{"compound": "In6Se7S", "space_group": "C2/m", "system": "close pair", "method": "BEEF-vdW", "remark": "doubtful: it includes the strain energy of another functional's geometry", "E_int of the pair (< 0 for attraction) [eV]": -0.019}
{"compound": "Mg7AgSi4", "space_group": "P-1", "system": "close pair", "method": "OFR2", "remark": "doubtful: it includes the strain energy of another functional's geometry", "E_int of the pair (< 0 for attraction) [eV]": 0.082}
{"compound": "Ti16Cu2Ag9", "space_group": "C2/m", "system": "far pair", "method": "EAM (force field)", "E_int of the pair (< 0 for attraction) [eV]": 0.011}
{"compound": "Mg2Cd4Hg2AsTe7", "space_group": "P1", "system": "middle pair", "method": "PBEsol", "E_int of the pair (< 0 for attraction) [eV]": -0.020}
{"compound": "Cd4AlZn7S12", "space_group": "P3m1", "system": "middle pair", "method": "MACE-MPA-0+D3(BJ) (machine-learned potential)", "E_int of the pair (< 0 for attraction) [eV]": 0.408}
{"compound": "Cd2Al7GeAs8S2", "space_group": "Pm", "system": "close pair", "method": "TM", "remark": "doubtful: it includes the strain energy of another functional's geometry", "E_int of the pair (< 0 for attraction) [eV]": -0.167}
{"compound": "In4Ga4Te7I", "space_group": "Imma", "system": "far pair", "method": "PET-OMAD-S (machine-learned potential)", "E_int of the pair (< 0 for attraction) [eV]": 0.235}
{"compound": "In2Ga13Al9N15P9", "space_group": "Cm", "system": "middle pair", "method": "HSE06", "remark": "doubtful: it includes the strain energy of another functional's geometry", "E_int of the pair (< 0 for attraction) [eV]": -1.500}
{"compound": "In2Ga5GeP2As6", "space_group": "Amm2", "system": "far pair", "method": "GFN1-xTB (tight binding)", "E_int of the pair (< 0 for attraction) [eV]": 0.056}
{"compound": "Zn8AgSe9", "space_group": "Cm", "system": "middle pair", "method": "PBEsol", "remark": "doubtful", "E_int of the pair (< 0 for attraction) [eV]": -0.047}
{"compound": "Ru4BeSn7", "space_group": "Cm", "system": "close pair", "method": "r2SCAN", "remark": "doubtful", "E_int of the pair (< 0 for attraction) [eV]": -0.357}
{"compound": "Hf15B3C2N10", "space_group": "C2/m", "system": "close pair", "method": "SG4", "remark": "doubtful: it includes the strain energy of another functional's geometry", "E_int of the pair (< 0 for attraction) [eV]": 0.062}
{"compound": "In3Ga6As8Te", "space_group": "R3m", "system": "far pair", "method": "r2SCAN", "remark": "doubtful", "E_int of the pair (< 0 for attraction) [eV]": 0.198}
{"compound": "Pt7SbS8", "space_group": "P1", "system": "middle pair", "method": "PBEsol", "E_int of the pair (< 0 for attraction) [eV]": 0.568}
{"compound": "AlIn8As9", "space_group": "Cm", "system": "close pair", "method": "HISS", "remark": "doubtful: it includes the strain energy of another functional's geometry", "E_int of the pair (< 0 for attraction) [eV]": -0.003}
{"compound": "Ca9Ag18Cd2Ga16", "space_group": "Cm", "system": "middle pair", "method": "WC", "remark": "doubtful: it includes the strain energy of another functional's geometry", "E_int of the pair (< 0 for attraction) [eV]": 0.026}